{"compound": "CaV2O5", "space_group": "Pmmn, orthorhombic", "method": "PBEsol+DMFT", "remark": "not the ground state", "largest lasting moment of a d shell in the paramagnet [μB]": 0.997, "largest instantaneous moment of a d shell [μB]": 1.579}
{"compound": "ZrCuAl", "space_group": "P-6m2, hexagonal", "method": "GGA-PBEsol", "density of states within about 0.4 eV of the Fermi level [states/eV per atom]": 0.632}
{"compound": "ScRhPtZn", "space_group": "F-43m", "system": "neutral Rh-on-Pt antisite, 32-atom cell", "method": "r2SCAN meta-GGA", "remark": "doubtful", "density of states within about 0.4 eV of the Fermi level [states/eV per atom]": 0.278}
{"compound": "Ba3As2S8", "space_group": "P-3m1", "method": "PBEsol+D3(BJ)", "mean electron effective mass [electron masses]": 0.27}
{"compound": "RhNiCu2", "space_group": "C2/m", "system": "(010) surface, 5.1 Å film", "method": "HSE06 hybrid DFT", "theoretical band gap [eV]": 0.00}
{"compound": "VTaMo2O10", "space_group": "P4mm, tetragonal", "method": "r2SCAN meta-GGA", "lattice constant a [Å]": 6.902, "lattice constant c [Å]": 3.969}
{"compound": "TiMo2NbSe8", "space_group": "Pmm2, orthorhombic", "system": "Te_{Se} (next to 1 Mo and 2 Ti), substitution level 1/16", "method": "SOGGA11", "density of states within about 0.4 eV of the Fermi level [states/eV per atom]": 0.612}
{"compound": "Sc5PtAu4", "space_group": "P4/mmm", "method": "vdW-DF-cx", "density of states within about 0.2 eV of the Fermi level [states/eV per atom]": 0.706}
{"compound": "TaNbMoP3", "space_group": "Amm2, orthorhombic", "system": "(010) slab, slab thickness = 6.5 Å", "method": "r2SCAN meta-GGA", "remark": "doubtful: the cells may differ in a second way, such as a distortion that only some of them made, so their differences needn't come from the stated change", "density of states within about 0.2 eV of the Fermi level [states/eV per atom]": 0.566}
{"compound": "ScTiCo4Ga6", "space_group": "Amm2, orthorhombic", "method": "GGA-PBEsol", "remark": "doubtful: the average over energy may be far from the value at the Fermi level itself, and can even change the other way", "density of states within about 0.4 eV of the Fermi level [states/eV per atom]": 0.650}
{"compound": "InAl2As3", "space_group": "Pmn2_1, orthorhombic", "system": "(100) slab, slab thickness = 4.1 Å", "method": "HSE06 hybrid DFT", "theoretical band gap [eV]": 2.50}
{"compound": "La2Pd4P3", "space_group": "C2, monoclinic", "system": "P_{Pd}× (4-fold site), supercell of 36 atoms", "method": "r2SCAN meta-GGA", "mean outward shift of the defect site's first shell of neighbours [Å]": 0.179, "largest shift of a host atom [Å]": 0.217}
{"compound": "ordered CdSe0.5Te0.5", "space_group": "P4/nmm, tetragonal", "system": "(100) slab, slab thickness = 4.2 Å", "method": "sX-LDA", "remark": "doubtful: this k-mesh is coarse for a metal", "ionization potential [eV]": 5.27}
{"compound": "bixbyite In2O3", "system": "Co_{In} (site 1 of 2), substitution level 1/16", "method": "HSE06 hybrid DFT", "remark": "doubtful: a hybrid seldom loses a moment, so this one has probably kept a false state from its start", "theoretical widest gap near the Fermi level [eV]": 2.728, "theoretical gap between filled and empty levels [eV]": 2.728, "net spin moment of the cell [μB]": 0.000, "largest spin moment on one atom [μB]": 0.000, "measured": "undoped In2O3 (Ia-3): band gap = 2.7 eV"}
{"compound": "CrNi3", "space_group": "P63/mmc", "method": "vdW-DF-cx", "density of states within about 0.4 eV of the Fermi level [states/eV per atom]": 1.304, "largest spin moment on one atom [μB]": 1.906}
{"compound": "TaPt", "space_group": "Pmma, orthorhombic", "system": "(001) slab, slab thickness = 14.9 Å", "method": "r2SCAN meta-GGA", "density of states within about 0.2 eV of the Fermi level [states/eV per atom]": 0.805}
{"compound": "TiSn2S2Se4", "space_group": "Cm", "system": "Bi substituting for Se (site 1 of 4), 1 in 12", "method": "vdW-DF-cx", "theoretical gap between filled and empty levels [eV]": 0.000}
{"compound": "La6GeTe5", "space_group": "C2/m, monoclinic", "system": "(010) slab, slab thickness = 13.5 Å", "method": "r2SCAN meta-GGA", "mean distance to the nearest neighbour [Å]": 3.104, "distance between the film's outermost nuclei [Å]": 11.68, "shortest distance between two atoms [Å]": 2.928}
{"compound": "CoPd2", "space_group": "Immm, orthorhombic", "system": "(001) slab, slab thickness = 12.1 Å", "method": "BEEF-vdW", "density of states within about 0.2 eV of the Fermi level [states/eV per atom]": 1.164, "spin polarisation near the Fermi level [%]": -78.85, "largest spin moment on one atom [μB]": 2.111}
{"compound": "Ti2CSb", "space_group": "P63/mmc", "method": "r²SCAN-L", "density of states within about 0.2 eV of the Fermi level [states/eV per atom]": 0.705}
{"compound": "SrCa3Rh", "space_group": "P-1, triclinic", "system": "(001) slab, slab thickness = 21.1 Å", "method": "GGA-PBEsol", "work function [eV]": 2.63}
{"compound": "Cu3Au-type PtNi3", "method": "HSEsol", "theoretical band gap [eV]": 0.00}
{"compound": "BaAg2BSe4", "space_group": "I-42m, tetragonal", "system": "Al_{B}, substitution level 1/4", "method": "v2-sregTM", "density of states within about 0.4 eV of the Fermi level [states/eV per atom]": 0.348}
{"compound": "Lu2O2Se", "space_group": "P-3m1", "system": "(11-20) surface, 5.6 Å film", "method": "TM", "ionization potential [eV]": 4.33}